Calculations on monoclinic ordered AcLuTe2.5S0.5 (Cm) ((010) biaxial strain, ε = -1.6%) with r²SCAN yield an elastic strain energy of 5.441 meV/atom and an average in-plane stress (σxx + σyy)/2 (tensile > 0) of -1.679 GPa.
Calculations on orthorhombic Sc2FeRuIn2 (Amm2) (+2.4% uniaxial deformation along [100]) with LDA yield an elastic strain energy of 5.046 meV/atom and a σ_uniaxial (tensile > 0) of 4.058 GPa.
Calculations on rutile PbO2 (-0.75% uniaxial deformation along [100]) with B3LYP yield an elastic strain energy of -0.120 meV/atom and a σ_uniaxial (tensile > 0) of -0.376 GPa.
Calculations on tetragonal TiGeO4 (I-4m2) ((001) biaxial strain, ε = -1.2%) with PET-OMAD-S+D3(BJ) (machine-learned potential) yield an elastic strain energy of 3.028 meV/atom and an average in-plane stress (σxx + σyy)/2 (tensile > 0) of -3.703 GPa.
Calculations on B2 NiMn (Pm-3m) (+1.6% [110] uniaxial strain, lateral dimensions fixed) with MEAM (force field) yield an elastic strain energy of 2.102 meV/atom and a σ_uniaxial (tensile > 0) of 3.549 GPa.
Calculations on MgIn2Se4 (I-42m) (-0.8% biaxial strain in the (110) plane) with WC yield an elastic strain energy of 0.809 meV/atom and an average in-plane stress (σxx + σyy)/2 (tensile > 0) of -0.587 GPa.
With r²SCAN, we obtain for trigonal Ca3N2 (P-3m1) ((10-10) biaxial strain, ε = +2.4%) an elastic strain energy of 3.406 meV/atom and an average in-plane stress (σxx + σyy)/2 (tensile > 0) of 1.354 GPa.
Calculations on LaCu4In (F-43m) (+1% biaxial strain in the (001) plane) with r2SCAN+D3(BJ) yield an elastic strain energy of 1.387 meV/atom and an average in-plane stress (σxx + σyy)/2 (tensile > 0) of 1.349 GPa.
Calculations on trigonal Na2PdC2 (P-3m1) (-1.2% uniaxial deformation along [0001]) with PET-MAD-S 1.6+D3(BJ) (machine-learned potential) yield an elastic strain energy of 2.983 meV/atom and a σ_uniaxial (tensile > 0) of -4.617 GPa.
With EAM (force field), we obtain for L12 TiPt3 (Pm-3m) (-1% uniaxial strain along [111]) an elastic strain energy of 0.884 meV/atom and a σ_uniaxial (tensile > 0) of -1.863 GPa.
With CHGNet 0.3.0 (machine-learned potential), we obtain for cubic Mn2CoGe (F-43m) (+1.5% [001] uniaxial strain, lateral dimensions fixed) an elastic strain energy of 1.378 meV/atom and a σ_uniaxial (tensile > 0) of 2.571 GPa.
Calculations on Pb2Sn2SeTe3 (R3m) (+0.5% biaxial strain in the (0001) plane) with HSE06 yield an elastic strain energy of 0.447 meV/atom and an average in-plane stress (σxx + σyy)/2 (tensile > 0) of 0.277 GPa.
Calculations on B2 NiAl (+4.5% shear deformation between [001] and [110]) with EAM (force field) yield an elastic strain energy of 8.749 meV/atom and a shearing stress of 5.486 GPa.
Calculations on monoclinic ordered Cd0.25Mg0.75S0.5Te0.5 (Pm) ((001) biaxial strain, ε = -0.75%) with r²SCAN yield an elastic strain energy of 0.826 meV/atom and an average in-plane stress (σxx + σyy)/2 (tensile > 0) of -0.630 GPa.
With PBEsol, we obtain for LiNbO3-type MgTiO3 (R3c) (-1% uniaxial strain along [11-20]) an elastic strain energy of 0.769 meV/atom and a σ_uniaxial (tensile > 0) of -2.405 GPa.
With PET-MAD-S 1.6 (machine-learned potential), we obtain for orthorhombic ordered Sc0.75In0.25N (Cmmm) ((001) biaxial strain, ε∥ = +4.5%, ε⊥ = 0) an elastic strain energy of 64.81 meV/atom and an average in-plane stress (σxx + σyy)/2 (tensile > 0) of 18.25 GPa.
With MACE-MPA-0+D3(BJ) (machine-learned potential), we obtain for MgNbVO2F8 (Cm) (+3.6% uniaxial strain along [100]) an elastic strain energy of 3.092 meV/atom and a σ_uniaxial (tensile > 0) of 1.607 GPa.
Calculations on monoclinic Pb3S2Se (C2/c) ((001) biaxial strain, ε = -1.6%) with PBEsol yield an elastic strain energy of 3.246 meV/atom and an average in-plane stress (σxx + σyy)/2 (tensile > 0) of -1.171 GPa.
With PET-OMAD-S (machine-learned potential), we obtain for tetragonal Pd4Se (P-42_1c) (+2.4% uniaxial deformation along [001]) an elastic strain energy of 2.084 meV/atom and a σ_uniaxial (tensile > 0) of 1.713 GPa.
Calculations on zinc-blende BeO ((110) biaxial strain, ε∥ = +2%, ε⊥ = 0) with PBEsol yield an elastic strain energy of 8.280 meV/atom and an average in-plane stress (σxx + σyy)/2 (tensile > 0) of 10.36 GPa.
Calculations on cubic Na3TeF (Pm-3m) (+2.4% uniaxial deformation along [111]) with PET-OMAD-S (machine-learned potential) yield an elastic strain energy of 1.690 meV/atom and a σ_uniaxial (tensile > 0) of 1.084 GPa.
With r²SCAN, we obtain for zinc-blende BP (+3% shear deformation between [001] and [110]) an elastic strain energy of 6.511 meV/atom and a shearing stress of 5.977 GPa.
Calculations on trigonal MgCd2S3 (P-3m1) ((0001) biaxial strain, ε = +1.5%) with PET-MAD-S 1.6 (machine-learned potential) yield an elastic strain energy of 3.854 meV/atom and an average in-plane stress (σxx + σyy)/2 (tensile > 0) of 2.086 GPa.
With SevenNet-l3i5+D3(BJ) (machine-learned potential), we obtain for orthorhombic ordered Hg0.25Mg0.75Te (Amm2) (+1% uniaxial deformation along [001]) an elastic strain energy of 0.179 meV/atom and a σ_uniaxial (tensile > 0) of 0.173 GPa.
With PET-OMat-S (machine-learned potential), we obtain for monoclinic Cu2HgGeS2Te2 (C2) ((010) biaxial strain, ε = -2%) an elastic strain energy of 3.813 meV/atom and an average in-plane stress (σxx + σyy)/2 (tensile > 0) of -1.269 GPa.
With r²SCAN, we obtain for MgCdSi2As4 (I-4) (+1.2% uniaxial strain along [110]) an elastic strain energy of 0.852 meV/atom and a σ_uniaxial (tensile > 0) of 0.955 GPa.
With r2SCAN+D4, we obtain for rhombohedral ordered In0.6Ga0.4P0.8Sb0.2 (R3m) ((0001) biaxial strain, ε∥ = +1.6%, ε⊥ = 0) an elastic strain energy of 6.082 meV/atom and an average in-plane stress (σxx + σyy)/2 (tensile > 0) of 2.357 GPa.
Calculations on AgSeO3 (P21/m) (+4.5% biaxial strain in the (001) plane) with r²SCAN yield an elastic strain energy of 18.60 meV/atom and an average in-plane stress (σxx + σyy)/2 (tensile > 0) of 4.863 GPa.
Calculations on tetragonal LiAlI4 (I-4) ((100) biaxial strain, ε = -1.5%) with r2SCAN+D3(BJ)-ATM yield an elastic strain energy of 1.002 meV/atom and an average in-plane stress (σxx + σyy)/2 (tensile > 0) of -0.282 GPa.
With PET-MAD-S 1.6 (machine-learned potential), we obtain for orthorhombic B3N2P (Imm2) ((100) biaxial strain, ε = -0.5%) an elastic strain energy of 0.765 meV/atom and an average in-plane stress (σxx + σyy)/2 (tensile > 0) of -3.349 GPa.
With r2SCAN+D3(BJ)+SOC, we obtain for stannite-type Cu2CdSnSe4 (+4.5% [001] uniaxial strain, lateral dimensions fixed) an elastic strain energy of 11.58 meV/atom and a σ_uniaxial (tensile > 0) of 3.345 GPa.
With PET-OMAD-S (machine-learned potential), we obtain for SiC (P3m1) (+1.5% uniaxial strain along [11-20]) an elastic strain energy of 3.118 meV/atom and a σ_uniaxial (tensile > 0) of 6.388 GPa.